DFT results

DFT-PBE gives Be10ZnCdO12 (beryllium zinc cadmium oxide) (P1) a mean electron mass of 0.58 m_e.
r²SCAN+D3(BJ) gives GeSSe (P3m1) a mean electron mass of 0.38 m_e.
PBE+D3(BJ) gives Janus SnSSe (P3m1) a mean electron mass of 0.32 m_e.
DFT-r2SCAN predicts that Sc2AlGa3As6 (scandium aluminum gallium arsenide) (P31m) has a mean electron mass of 0.10 m_e.
DFT-r2SCAN gives LaBiAl2O6 (lanthanum bismuth aluminum oxide) (P4/mmm) (remark: doubtful) a mean electron mass of 0.73 m_e.
PBEsol+D3(BJ) predicts that CdMg2ZnSe4 (cadmium magnesium zinc selenide) (P-42m) has a mean electron mass of 0.13 m_e.
DFT-r2SCAN gives LuSc3Ga2Al2O12 (R3) (remark: doubtful) a mean electron mass of 0.82 m_e.
DFT (LDA) gives Zn2SiGeP4 (I-4) a mean electron mass of 0.56 m_e.